Calculated properties

## O$_3$* → O$_2$* + O* on acac-precovered Ir(111) (1.9 acac/nm²), 1.61 nm² cell, acac: acetylacetonate
rev-vdW-DF2 results
remark: not checked against measurements; an adsorbed state may be short-lived; it may split as it lands
reaction energy (each species adsorbed separately): -2.33 eV

## Al(C$_2$H$_5$)Br$_2$* dissociation to Al(C$_2$H$_5$)Br* + Br* on the (110) face of Al-terminated D0₂₃ (ZrAl3-type) ZrAl$_3$
rev-vdW-DF2 results
remark: this method puts whole depositions too far uphill
reaction energy (each species adsorbed separately): -0.08 eV